Hf₂Se₈SnV (No. 10), isolated sheet, 1L | r2SCAN+D3(BJ) (remark: not the ground state) | average nearest-neighbor distance ⟨dNN⟩ 2.598 Å | geometric thickness (center to center of the outermost atoms) 3.237 Å | lattice parameter a 6.384 Å | cell length b 7.480 Å